Formula  Space group  Method  Result
C12H8FN2O2V  P-1  r2SCAN with spin–orbit coupling  spin splitting of the valence band 0.00 meV; valence-band spin-splitting coefficient α 0.00 eV Å; spin splitting Δ_CB 0.00 meV; CB spin-splitting coefficient α 0.00 eV Å
CaHgI4  No. 10  r2SCAN with spin–orbit coupling  spin splitting of the valence band 0.00 meV; valence-band spin-splitting coefficient α 0.00 eV Å; spin splitting Δ_CB 0.00 meV; CB spin-splitting coefficient α 0.00 eV Å
CaO8P2Si  No. 12  r2SCAN with spin–orbit coupling  spin splitting of the valence band 0.00 meV; valence-band spin-splitting coefficient α 0.00 eV Å; spin splitting Δ_CB 0.00 meV; CB spin-splitting coefficient α 0.00 eV Å
cubic LiO2Rh  -  r2SCAN with spin–orbit coupling  spin splitting of the valence band 0.00 meV; valence-band spin-splitting coefficient α 0.00 eV Å; spin splitting Δ_CB 0.00 meV; CB spin-splitting coefficient α 0.00 eV Å
Tl2Zr2SnSe6  C2/m  r2SCAN with spin–orbit coupling  spin splitting of the valence band 0.00 meV; valence-band spin-splitting coefficient α 0.00 eV Å; spin splitting Δ_CB 0.00 meV; CB spin-splitting coefficient α 0.00 eV Å
H6NaRhSr  No. 216  r2SCAN with spin–orbit coupling  spin splitting of the valence band 6 meV; spin splitting Δ_CB 0.00 meV
Li2IrCuH6  P-3m1  r2SCAN with spin–orbit coupling  spin splitting of the valence band 0.00 meV; valence-band spin-splitting coefficient α 0.00 eV Å; spin splitting Δ_CB 0.00 meV; CB spin-splitting coefficient α 0.00 eV Å
Br6H16HgN4  No. 128  r2SCAN with spin–orbit coupling  spin splitting of the valence band 0.00 meV; valence-band spin-splitting coefficient α 0.00 eV Å; spin splitting Δ_CB 0.00 meV; CB spin-splitting coefficient α 0.00 eV Å